Within r2SCAN+D3(BJ), C14H10N4S4 (space group C2/m) (uniaxially strained by -3.6% along [001], zero transverse strain) is found to have a mean distance to the nearest neighbour of 1.201 Å, a shortest distance from H to its first shell of neighbours of 1.021 Å and a longest distance from H to its first shell of neighbours of 1.081 Å.

CaPbTeO6 (space group P312) (lattice fixed to that of SrPbTeO6) was studied in r²SCAN, where its mean distance to the nearest neighbour equals 2.042 Å and its mean distance from the Ca site to its 6 nearest neighbours equals 2.523 Å.

Within r2SCAN+D3(BJ), the niobium molybdenum telluride Nb2MoTe6 (space group C2/m) ((100) plane strained biaxially by +1%, remaining dimensions unchanged) is found to have a mean distance to the nearest neighbour of 2.727 Å, a shortest distance from Nb to its first shell of neighbours of 2.649 Å and a longest distance from Nb to its first shell of neighbours of 3.250 Å.

Within GGA-PBEsol, BaTeF6 (space group C2) (remark: doubtful) is found to have a mean distance to the nearest neighbour of 2.124 Å.

Within r²SCAN, BaAg2SnSe3Te (space group P1) ((001) plane strained biaxially by -3%, remaining dimensions unchanged) is found to have a mean distance to the nearest neighbour of 2.657 Å, a shortest distance from Te to its first shell of neighbours of 2.665 Å and a longest distance from Te to its first shell of neighbours of 3.078 Å.

Within GGA-PBEsol, intermetallic BaCd2Al (space group Cmcm) (lattice fixed to that of BaZn2Al) is found to have a mean distance to the nearest neighbour of 2.806 Å and a mean distance from the Cd site to its 4 nearest neighbours of 2.712 Å.

Within r2SCAN+D3(BJ), sodium hydrogen sulfide (NaHS) (space group Aem2) (lattice fixed to that of AgHS) is found to have a mean distance to the nearest neighbour of 1.776 Å and a mean distance from the Na site to its 2 nearest neighbours of 2.638 Å.

the cesium rubidium rhodium oxide Cs3RbRhO4 (space group Cm) (shear strain of +1.8% between the [010] and [100] directions) was studied in r²SCAN, where its mean distance to the nearest neighbour equals 2.361 Å, its shortest distance from Rh to its first shell of neighbours equals 1.916 Å and its longest distance from Rh to its first shell of neighbours equals 1.921 Å.